AlSiCN (Pmn21), temperature: 600, bands: hse06, carriers: holes, doping: 19 | phonons at Γ and the response to a field (r²SCAN) | static dielectric constant ε_s (AMSET input) 9.5 | effective polar phonon energy 114 meV
BiInSe₃ (#160) | phonons at Γ and the response to a field (r²SCAN+rVV10) | static dielectric constant ε_s (AMSET input) 38.6 | effective polar phonon energy 20 meV
Al2Ge2O7 (C2/c) | phonons at Γ and the response to a field (r²SCAN) | static dielectric constant ε_s (AMSET input) 7.4 | effective polar phonon energy 76 meV
RbAgHfTe₃ (#11) | phonons at Γ and the response to a field (r²SCAN+rVV10) | static dielectric constant ε_s (AMSET input) 16.4 | effective polar phonon energy 16 meV
TiGe₂O₆ (#15) | phonons at Γ and the response to a field (r²SCAN+U) | static dielectric constant ε_s (AMSET input) 10.5 | effective polar phonon energy 73 meV
potassium tetraselenotungstate (#62) | phonons at Γ and the response to a field (r²SCAN+rVV10) | static dielectric constant ε_s (AMSET input) 8.6 | effective polar phonon energy 15 meV
MgZnS2 (I-42d), temperature: 600, bands: hse06, carriers: holes, doping: 19 | phonons at Γ and the response to a field (r²SCAN+rVV10) | static dielectric constant ε_s (AMSET input) 7.3 | effective polar phonon energy 47 meV
CuSe3Br (Pmna) | phonons at Γ and the response to a field (r²SCAN+rVV10) | static dielectric constant ε_s (AMSET input) 10.0 | effective polar phonon energy 13 meV
Sr₃Ir(CN)₃ (#176) | phonons at Γ and the response to a field (r²SCAN) | static dielectric constant ε_s (AMSET input) 11.5 | effective polar phonon energy 32 meV
Ag₂BiO₃ (#34) | phonons at Γ and the response to a field (r²SCAN) | static dielectric constant ε_s (AMSET input) 21.2 | effective polar phonon energy 34 meV
TlPt₂Se₃ (#164), temperature: 900, bands: hse06, carriers: holes, doping: 19 | phonons at Γ and the response to a field (r²SCAN+rVV10) | static dielectric constant ε_s (AMSET input) 23.1 | effective polar phonon energy 12 meV
Ga4GeSb2Te (I-42m), temperature: 600, bands: hse06, carriers: holes, doping: 19 | phonons at Γ and the response to a field (r²SCAN+rVV10) | static dielectric constant ε_s (AMSET input) 16.4 | effective polar phonon energy 24 meV
MgIn2GeN4 (Pmn21), temperature: 300, bands: hse06, carriers: holes, doping: 19 | phonons at Γ and the response to a field (r²SCAN+rVV10) | static dielectric constant ε_s (AMSET input) 10.4 | effective polar phonon energy 76 meV
MgZn₄Te₅ (#156) | phonons at Γ and the response to a field (r²SCAN) | static dielectric constant ε_s (AMSET input) 9.7 | effective polar phonon energy 26 meV
CBTS (#152) | phonons at Γ and the response to a field (r²SCAN+rVV10) | static dielectric constant ε_s (AMSET input) 11.4 | effective polar phonon energy 26 meV
Sr2ZnS3 (Pnma) | phonons at Γ and the response to a field (r²SCAN+rVV10) | static dielectric constant ε_s (AMSET input) 11.4 | effective polar phonon energy 35 meV